Calculated properties

1. thermal ALD of Ir on Ir(111) from Ir(hfac)(CO)2, then O3, doses: 10 Pa for 2 s then 100 Pa for 10 s, with 5 s purges, hfac: hexafluoroacetylacetonate: a mean-field microkinetic model on rev-vdW-DF2 (worse than guessing on published processes) (remark: this model missed its lab check; the model has no sink for the precursor's carbon, so any that stays limits growth; saturation is unsure, as dense layers rebuild the surface; self-limited growth) net Ir GPC at 300 °C 2.2 atoms/nm²